DFT results

amorphous multicomponent oxide with In, Ga and Zn cations in a mole ratio of 1:3:6, Zn atom (bonded to 4 O; 3.31 Å from the defect) at an O vacancy holding two H (charge 0; as two H on metals; the missing O was bonded to 1 In, 1 Ga and 2 Zn; nearest metals Ga at 1.8 Å, Zn at 1.8 Å, Zn at 2.5 Å, In at 2.9 Å and Zn at 3.5 Å) by HSE06 on r²SCAN geometries (remark: such values missed their lab check; a learned potential made the glass; includes a lasting rearrangement of the glass) => ⁶⁷Zn quadrupole coupling constant (C_Q) 18.5 MHz
amorphous In-Zn oxide (In:Zn = 1:5), Zn atom (bonded to 4 O at 1.94 to 1.98 Å) (the lower in coupling of 2 such), defect-free, quenched sample 1 by LAK on r²SCAN geometries (remark: such values missed their lab check; a learned potential made the glass) => ⁶⁷Zn quadrupole coupling constant (C_Q) -11.5 MHz
low-density amorphous InGaZnO₄ (4.75 g/cm³), Zn atom (bonded to 4 O; 3.83 Å from the defect) at interstitial H (charge -1; as H on metal; nearest metals Ga at 1.6 Å, Zn at 2.4 Å, Ga at 3.3 Å, Zn at 3.4 Å and Zn at 3.5 Å) by HSE06 on r²SCAN geometries (remark: such values missed their lab check; a learned potential made the glass; usually not the lowest form at this charge) => ⁶⁷Zn quadrupole coupling constant (C_Q) 24.8 MHz
amorphous multicomponent oxide with In, Ga and Zn cations in a mole ratio of 2:2:1, Zn atom (bonded to 5 O; 3.69 Å from the defect) at interstitial H (charge -1; as H on metal; nearest metals Ga at 1.8 Å, Zn at 1.9 Å, In at 2.0 Å, Ga at 3.3 Å and Zn at 3.7 Å) by LAK on r²SCAN geometries (remark: such values missed their lab check; a learned potential made the glass; usually not the lowest form at this charge) => ⁶⁷Zn quadrupole coupling constant (C_Q) 8.9 MHz
amorphous multicomponent oxide with In, Ga and Zn cations in a mole ratio of 1:2:1, Zn atom (bonded to 4 O at 1.93 to 2.03 Å), defect-free, quenched sample 4 by LAK on r²SCAN geometries (remark: such values missed their lab check; a learned potential made the glass) => ⁶⁷Zn quadrupole coupling constant (C_Q) 37.3 MHz
amorphous In-Zn oxide (In:Zn = 1:2), Zn atom (bonded to 4 O; 3.22 Å from the defect) at an O vacancy holding two H (charge 0; as two H on metals; the missing O was bonded to 4 In; nearest metals In at 2.3 Å, In at 2.6 Å, In at 2.6 Å, In at 2.8 Å and Zn at 3.0 Å) by LAK on r²SCAN geometries (remark: such values missed their lab check; a learned potential made the glass) => ⁶⁷Zn quadrupole coupling constant (C_Q) 43.2 MHz
amorphous multicomponent oxide with In, Ga and Zn cations in a mole ratio of 1:3:2, Zn atom (bonded to 4 O at 1.92 to 2.20 Å), defect-free, quenched sample 1 by r2SCAN (remark: such values missed their lab check; a learned potential made the glass) => ⁶⁷Zn quadrupole coupling constant (C_Q) 27.6 MHz, electric field gradient asymmetry parameter 0.85
amorphous oxide of In and Zn in the atomic ratio 1:1, Zn atom (bonded to 4 O at 1.95 to 2.03 Å), defect-free, quenched sample 1 by r²SCAN with semicore states (remark: such values missed their lab check; a learned potential made the glass) => ⁶⁷Zn quadrupole coupling constant (C_Q) -10.8 MHz
amorphous In-Ga-Zn oxide (In:Ga:Zn = 5:1:6), Zn atom (neighbours O at 1.94, 1.97, 2.07 and 2.42 Å; H at 1.64 Å; nearest metal Zn at 2.93 Å; 1.64 Å from the defect) at an O vacancy holding one H (charge +1; as H on metal; the missing O was bonded to 1 In and 3 Zn; nearest metals Zn at 1.8 Å, In at 2.1 Å, Zn at 2.4 Å, Zn at 2.4 Å and In at 3.6 Å) by r2SCAN (remark: such values missed their lab check; a learned potential made the glass) => ⁶⁷Zn quadrupole coupling constant (C_Q) -17.7 MHz, electric field gradient asymmetry parameter 0.16
amorphous oxide of In and Zn in the atomic ratio 1:3, Zn atom (bonded to 4 O; 2.44 Å from the defect) at interstitial H (charge -1; as a hydroxyl; nearest metals Zn at 2.2 Å, Zn at 2.4 Å, Zn at 2.4 Å, Zn at 2.4 Å and Zn at 2.4 Å) by r2SCAN (remark: such values missed their lab check; a learned potential made the glass; it may ionize in a larger cell; metals trap two of the electrons, and in HSE06 such forms are almost never as stable as charge +1; the sign means little, as η is near 1) => ⁶⁷Zn quadrupole coupling constant (C_Q) -23.0 MHz, electric field gradient asymmetry parameter 0.94
amorphous multicomponent oxide with In, Ga and Zn cations in a mole ratio of 1:1:4, Zn atom (bonded to 5 O; 2.46 Å from the defect) at interstitial H (charge -1; as H on metal; nearest metals Ga at 1.6 Å, In at 2.2 Å, Zn at 2.5 Å, In at 3.4 Å and Ga at 3.5 Å) by LAK on r²SCAN geometries (remark: such values missed their lab check; a learned potential made the glass; usually not the lowest form at this charge; includes a lasting rearrangement of the glass) => ⁶⁷Zn quadrupole coupling constant (C_Q) -15.2 MHz
amorphous multicomponent oxide with In, Ga and Zn cations in a mole ratio of 1:1:2, Zn atom (bonded to 4 O; 3.98 Å from the defect) at an O vacancy holding one H (charge +1; as H on metal; the missing O was bonded to 1 In, 1 Ga and 2 Zn; nearest metals Zn at 2.0 Å, Zn at 2.0 Å, In at 2.2 Å, Ga at 2.5 Å and Zn at 3.4 Å) by LAK on r²SCAN geometries (remark: such values missed their lab check; a learned potential made the glass) => ⁶⁷Zn quadrupole coupling constant (C_Q) 24.6 MHz
amorphous multicomponent oxide with In, Ga and Zn cations in a mole ratio of 2:1:2, Zn atom (bonded to 4 O; 3.80 Å from the defect) at an O vacancy (charge 0; the missing O was bonded to 3 In and 1 Ga; nearest metals Ga at 1.8 Å, In at 2.0 Å, In at 2.4 Å, In at 2.5 Å and Ga at 3.5 Å) by HSE06 on r²SCAN geometries (remark: such values missed their lab check; a learned potential made the glass) => ⁶⁷Zn quadrupole coupling constant (C_Q) 24.7 MHz
amorphous multicomponent oxide with In, Ga and Zn cations in a mole ratio of 3:1:2, Zn atom (bonded to 4 O at 1.96 to 2.03 Å), defect-free, quenched sample 5 by HSE06 on r²SCAN geometries (remark: such values missed their lab check; a learned potential made the glass) => ⁶⁷Zn quadrupole coupling constant (C_Q) -4.7 MHz
amorphous Ga-Zn oxide (Ga:Zn = 1:5), Zn atom (bonded to 3 O at 1.84 to 1.91 Å), defect-free, quenched sample 2 by HSE06 on r²SCAN geometries (remark: such values missed their lab check; a learned potential made the glass) => ⁶⁷Zn quadrupole coupling constant (C_Q) 59.5 MHz
amorphous oxide of Ga and Zn in the atomic ratio 1:2, Zn atom (bonded to 4 O; 2.36 Å from the defect) at interstitial H (charge -1; as a hydroxyl; nearest metals Zn at 2.4 Å, Ga at 2.5 Å, Zn at 2.5 Å, Zn at 2.5 Å and Ga at 3.0 Å) by HSE06 on r²SCAN geometries (remark: such values missed their lab check; a learned potential made the glass; metals trap two of the electrons, and in HSE06 such forms are almost never as stable as charge +1) => ⁶⁷Zn quadrupole coupling constant (C_Q) -30.4 MHz
amorphous In-Ga-Zn oxide (In:Ga:Zn = 4:2:3), Zn atom (bonded to 4 O; 2.38 Å from the defect) at interstitial H (charge -1; as H on metal; nearest metals In at 1.8 Å, In at 2.2 Å, Zn at 2.4 Å, In at 2.5 Å and In at 3.1 Å) by HSE06 on r²SCAN geometries (remark: such values missed their lab check; a learned potential made the glass; usually not the lowest form at this charge; the sign means little, as η is near 1) => ⁶⁷Zn quadrupole coupling constant (C_Q) -21.0 MHz
amorphous multicomponent oxide with In, Ga and Zn cations in a mole ratio of 2:1:3, Zn atom (bonded to 4 O; 2.45 Å from the defect) at an O vacancy (charge 0; the missing O was bonded to 2 In and 2 Zn; nearest metals Zn at 1.6 Å, In at 1.7 Å, In at 2.4 Å, Zn at 2.4 Å and Zn at 3.7 Å) by LAK on r²SCAN geometries (remark: such values missed their lab check; a learned potential made the glass) => ⁶⁷Zn quadrupole coupling constant (C_Q) 25.4 MHz